r²SCAN+rVV10 predicts that a TiGa3 (112)/Ca2Ga2O5 (010) junction has a shortest film–substrate distance of 1.83 Å and an interface dipole (ID) of 0.32 eV. r²SCAN+rVV10 gives a TiIr3 (111)/SiC2N4 (111) junction a shortest film–substrate distance of 2.11 Å.